DFT results

Si (elemental silicon), substitutional H impurity (H_Si)
functional: DD-RSH-CAM
remark: this method missed its lab check on levels
ZPL energy for hole capture by the -1 charge state: 0.76 eV

F⁻-induced Si–O bond scission in the SiO2 model cluster Si(OSiH3)2Cl-OSiH3 in water, explicit solvation by 3 further H2O, 1 mol dm⁻³ etchant, by an associative mechanism
functional: ωB97M-V/SMD//B3LYP-D4
remark: this method missed its lab check; the change with temperature is unreliable; a lower path may exist
Gibbs free energy of activation ΔG‡ at 80 °C for the greatest climb from the reactants or any previously reached minimum: 101.9 kJ/mol
lg(k/s⁻¹) per bond from Eyring theory at 80 °C and c(etchant) = 1 mol/L: -2.2

clean ruthenium (0001) surface, reaction [CH3O3S]* + HfCl4 → Cl* + [CH3O3S]HfCl3* at a full inhibitor layer of methanesulfonic acid (bound by MeSO3H → CH3SO3* + ½ H2; 5.7 per nm²), in-plane cell area 1.57 nm², pressure of the gas 10 Pa
functional: transition-state theory on r2SCAN+rVV10
remark: not checked against measurements; from a constrained structure, not a true saddle; the top may be a constrained point on the way into the layer; with estimated vibrations
Arrhenius activation energy referenced to the adsorbed state at 250 °C: 1.48 eV
log10 of the frequency factor for reaction of the adsorbed molecule in s⁻¹ at 250 °C: 12.6
log10 of the first-order rate constant for reaction of the adsorbed species, in s⁻¹, at 250 °C: -1.7
base-10 logarithm of the reverse rate coefficient in s⁻¹ at 250 °C: 4.8
log10 of the one-way (forward) rate per site in s⁻¹ at 250 °C, with no reverse reaction: -1.7

the aqueous cleavage of the Ge-S bond of Ge(OH)3-SGeH3 (a cluster model of sulfur-passivated germanium) by HF with H3O⁺, 3 further explicit waters, etchant at 1 mol/L, its parts already together, associative path
functional: r2SCAN-D4/SMD//B3LYP-D4
remark: this method missed its lab check; the change with temperature is unreliable
base-10 logarithm of the per-bond Eyring rate in s⁻¹ at 80 °C and a pre-associated etchant concentration of 1 mol L⁻¹: 2.8

phosphorus at the Σ7 (321)[-111] symmetric tilt grain boundary in body-centered cubic tungsten, segregation site: most open W, boundary area per solute atom = 0.94 nm²
functional: r2SCAN
remark: this method missed its lab check
energy of the segregated solute minus that of the solute on a substitutional site in bulk W: -0.91 eV

gas-phase dissociation ZnEt(iBu) → Zn(iBu) + C2H5
functional: B2GP-PLYP-D3(BJ)//ωB97X-D3(BJ)
remark: not checked against measurements
D_0: 2.77 eV

amorphous In-Ga-Zn oxide (In:Ga:Zn = 3:1:1), In atom (bonded to 6 O; to 5 O without the defect; 2.79 Å from the defect) at interstitial H (charge +1; as a hydroxyl; nearest metals In at 2.5 Å, Zn at 2.6 Å, In at 2.8 Å, In at 2.8 Å and Zn at 2.8 Å)
functional: r2SCAN
remark: not checked against measurements; a learned potential made the glass; includes a lasting rearrangement of the glass; without the cell's charged background, about 0.2 eV higher per unit of positive charge; with the core hole its sign may differ
initial-state In 1s core-level binding energy shift relative to the In average in the defect-free film: -0.09 eV
initial-state In 1s core-level binding energy shift relative to the same atom in the defect-free structure: 0.08 eV

gas-phase dissociative ionization e⁻ + SiH2(OiPr) → SiH(OiPr) + H⁺ + 2 e⁻
functional: r2SCAN-D4//ωB97X-D3(BJ)
remark: not checked against measurements
reaction threshold energy from thermochemistry at 0 K: 16.14 eV

reaction chain-C6* → CCCCC* + C* on Al-terminated θ-CuAl2(001), chain-C6: a chain of bare carbon atoms
functional: harmonic transition-state theory on r2SCAN+rVV10//rev-vdW-DF2
remark: the same calculation in rev-vdW-DF2 missed its lab check on barriers; the surface itself rearranges
lg(k_fwd/s⁻¹) at 200 °C: -3.8
lg(k_fwd/s⁻¹) at 300 °C: -0.9
lg(k_fwd/s⁻¹) at 400 °C: 1.2
log10 k_b (s⁻¹ per site, unit coverages) at 300 °C: -1.2

amorphous 1:4:1 indium-gallium-zinc oxide, O atom (bonded to 1 In and 2 Ga; to 1 In and 3 Ga without the defect; 3.29 Å from the defect) at interstitial H (charge +1; as a hydroxyl; nearest metals Ga at 2.4 Å, Ga at 2.5 Å, Ga at 2.6 Å, Ga at 2.6 Å and In at 2.7 Å)
functional: HSE06 on r2SCAN geometries
remark: such values missed their lab check; a learned potential made the glass
¹⁷O C_Q: 2.41 MHz

MoO2Cl2* dissociation to MoO2Cl* + Cl* at the (321) surface of molybdenum
functional: harmonic transition-state theory on r2SCAN+rVV10//rev-vdW-DF2
remark: the same calculation in rev-vdW-DF2 missed its lab check on barriers; it probably has a faster way to split; no saddle, as the path falls straight to the products
lg(k_fwd/s⁻¹) at 200 °C: 11.2
lg(k_fwd/s⁻¹) at 300 °C: 11.5
lg(k_fwd/s⁻¹) at 400 °C: 11.8
log10 k_b (s⁻¹ per site, unit coverages) at 300 °C: 5.4
log10 of the reactive uptake coefficient per gas-surface collision at T = 300 °C: 0.0

fluorinated (-111)-oriented slab of monoclinic ZrO2 with 18.0 × 10¹⁴ fluorine atoms per cm², reaction Zr* + F* + HI(g) → ZrI* + HF(g) at a top Zr atom (originally bonded to already come out onto the surface, 6.4 Å from its site, and has 6 F), on a reconstructed surface, cell area 1.33 nm²
functional: RPBE//r2SCAN+rVV10
remark: not checked against measurements; the surface has many rebuilt forms, and lower ones may exist; the surface is metastable, as it has a lower form
reaction energy for uptake of the ligand: 0.50 eV